Simulation summary

compound & space group & case & functional & result \\
\hline
Zr3In & Pm-3m & - & r²SCAN & vibrational Helmholtz energy A_vib at 50 K 25 meV/atom; vibrational Helmholtz energy A_vib at 100 K 21 meV/atom; vibrational Helmholtz energy A_vib at 200 K -1 meV/atom; vibrational Helmholtz energy A_vib at 298 K -34 meV/atom; vibrational Helmholtz energy A_vib at 600 K -179 meV/atom; vibrational Helmholtz energy A_vib at 1000 K -431 meV/atom \\
AlB2-type HfB2 & P6/mmm & - & r²SCAN & centroid of the Hf-projected phonon DOS 172 cm^-1; centroid of the B-projected phonon DOS 634 cm^-1 \\
CdAg2I4 & I-42m & - & r2SCAN+rVV10 and r2SCAN & piezoelectric stress coefficient e_33 maximized over crystal orientation 0.25 C/m2; max. longitudinal piezo coefficient d 16.5 pC/N; maximum shear piezoelectric charge constant 34.2 pC/N; absolute value of the hydrostatic piezoelectric charge coefficient 0.0 pC/N; piezoelectric voltage constant g_33 maximized over crystal orientation 261 mV m/N; max. thickness-mode k² 3.8 % \\
U2LiRbS5 & I4/mcm & 300 K & r²SCAN & frequency below which phonons contribute 50% of κ_L in 100 nm grains 43 cm^-1; frequency below which phonons contribute 90% of κ_L in 100 nm grains 187 cm^-1 \\